DFT results

orthorhombic Zr6CI14 (space group Cmce); r2SCAN + spin-orbit coupling; valence spin splitting: 0.00 meV; valence spin splitting coefficient α: 0.00 eV Å; conduction spin splitting: 0.00 meV; conduction spin splitting coefficient α: 0.00 eV Å
zavaritskite (BiOF) (space group P4/nmm); r2SCAN + spin-orbit coupling; valence spin splitting: 0.00 meV; valence spin splitting coefficient α: 0.00 eV Å; conduction spin splitting: 0.00 meV; conduction spin splitting coefficient α: 0.00 eV Å
monoclinic Au2Al2SeS3 (space group C2); r2SCAN + spin-orbit coupling; valence spin splitting: 29 meV; valence spin splitting coefficient α: 0.57 eV Å; conduction spin splitting: 72 meV
triclinic KAuI6 (space group P-1); r2SCAN + spin-orbit coupling; valence spin splitting: 0.00 meV; valence spin splitting coefficient α: 0.00 eV Å; conduction spin splitting: 0.00 meV; conduction spin splitting coefficient α: 0.00 eV Å
monoclinic NaCuMgS2 (space group P2/c); r2SCAN + spin-orbit coupling; valence spin splitting: 0.00 meV; valence spin splitting coefficient α: 0.00 eV Å; conduction spin splitting: 0.00 meV; conduction spin splitting coefficient α: 0.00 eV Å
monoclinic CsLiZn2H6 (space group C2/c); r2SCAN + spin-orbit coupling; valence spin splitting: 0.00 meV; valence spin splitting coefficient α: 0.00 eV Å; conduction spin splitting: 0.00 meV; conduction spin splitting coefficient α: 0.00 eV Å
tetragonal Rb3Ge2Br5Cl2 (space group I4/mmm); r2SCAN + spin-orbit coupling; valence spin splitting: 0.00 meV; valence spin splitting coefficient α: 0.00 eV Å; conduction spin splitting: 0.00 meV; conduction spin splitting coefficient α: 0.00 eV Å
filled skutterudite CeFe4P12 (space group Im-3); r2SCAN + spin-orbit coupling; valence spin splitting: 0.00 meV; valence spin splitting coefficient α: 0.00 eV Å; conduction spin splitting: 0.00 meV; conduction spin splitting coefficient α: 0.00 eV Å
rhombohedral BiCuS2 (space group R-3m); r2SCAN + spin-orbit coupling; valence spin splitting: 0.00 meV; valence spin splitting coefficient α: 0.00 eV Å; conduction spin splitting: 0.00 meV; conduction spin splitting coefficient α: 0.00 eV Å
monoclinic C14H14O2S2 (space group C2/c); r2SCAN + spin-orbit coupling; valence spin splitting: 0.00 meV; valence spin splitting coefficient α: 0.00 eV Å; conduction spin splitting: 0.00 meV; conduction spin splitting coefficient α: 0.00 eV Å
Cs2HgAlBr5 (space group I4mm); r2SCAN + spin-orbit coupling; valence spin splitting: 67 meV; conduction spin splitting: 140 meV; conduction spin splitting coefficient α: 0.69 eV Å
triclinic HgSc(CO3)2 (space group P-1); r2SCAN + spin-orbit coupling; valence spin splitting: 0.00 meV; valence spin splitting coefficient α: 0.00 eV Å; conduction spin splitting: 0.00 meV; conduction spin splitting coefficient α: 0.00 eV Å